Within r2SCAN+D3(BJ), a two-dimensional crystal of GeCrTe3 [R-3] (2-layer-thick film) is found to have an electron affinity of 4.56 eV.
GaB2Al3N6 [P31m] was studied in PBE, where its mean atomic volume equals 9.1 Å³ per atom.
Within optB88-vdW, Sn substituting for Bi in BiTaS4 [P-6m2] (1 in 4) is found to have a density of electronic states g(E) within roughly 0.4 eV on either side of the Fermi level of 0.591 states/eV per atom.
Within PET-OMAD-S (machine-learned potential), the (110) surface plane of ZrSi2 [Fddd] (thickness t = 6.6 Å) is found to have a surface energy per unit area of 2.04 J/m².
TiRhCoAl [P4mm] was studied in PBE (remark: doubtful: it includes the strain energy of another functional's geometry), where its formation energy from the elements equals -0.71 eV atom⁻¹.
Within PBE, V_As× (next to 4 Al) in GaAl2PAs2 [P3m1] (biaxially strained by +1.5% in the (0001) plane (ordered-cell indices), supercell of 24 atoms) (remark: doubtful: the moment doesn't fit the electron count, so bands are partly filled on this k-mesh) is found to have a calculated maximum gap around the Fermi energy of 0.442 eV and a calculated gap between the highest occupied and lowest unoccupied levels of 0.000 eV.
Within revPBE, O_i× in LaAgHf2O6 [Pmn2_1] (supercell of 40 atoms) is found to have a calculated maximum gap around the Fermi energy of 2.756 eV and a calculated gap between the highest occupied and lowest unoccupied levels of 2.756 eV.
Within PBE, HgZnS2 [Cm] is found to have an isotropic shear modulus μ (Hill approximation) of 22.63 GPa, a Young's modulus (Voigt–Reuss–Hill average) of 60.18 GPa and a VRH Poisson's ratio of 0.330.
Within SevenNet-0 (machine-learned potential), the (100) surface plane of RuPd2NiGe2 [P4/nmm] (thickness t = 3.6 Å) is found to have a surface energy per unit area of 1.42 J/m².
Within PET-MAD-S 1.6 (machine-learned potential), Ta3GeSi5 [C2] is found to have a formation energy from the elements of -0.41 eV atom⁻¹.
Ce_Al× in CeAl2 [Fd-3m] (supercell of 24 atoms) was studied in PBEsol, where its total magnetic moment per cell equals 5.099 Bohr magnetons and its maximum spin magnetic moment on a single atom equals 0.487 Bohr magnetons.
Zr_Y (site 2 of 2) in Y2TaNbO8 [C2] (1 out of 4) was studied in r²SCAN, where its unit cell dimension a equals 6.957 Å, its cell parameter along the b axis equals 10.84 Å, its unit cell dimension c equals 5.080 Å, its average bond length at the dopant site (8 nearest neighbors) equals 2.242 Å and its change in cell volume per atom equals -2.512 %.
Within PBEsol, InGaAs2 [C2] (remark: doubtful: it includes the strain energy of another functional's geometry) is found to have a formation energy from the elements of -0.26 eV atom⁻¹.
Within LDA, a neutral Cu-on-Zn antisite in CuZnO2 [P3m1] (36-atom cell) is found to have an average nearest-neighbor outward relaxation at the defect site of -0.017 Å and a maximum change in position of a host atom of 0.059 Å.
Within PBE+D3(BJ), a two-dimensional crystal of BaZrTe6 [Amm2] (1 layer thick) is found to have a formation energy from the elements of -0.63 eV atom⁻¹.
Measurements on Sn (phase not stated) find a mean surface energy of 0.685 J/m² (at high temperature, zero creep). Within LDA, the (110) surface plane of Sn [Fm-3m] (thickness t = 5.1 Å) is found to have a surface energy per unit area of 0.52 J/m².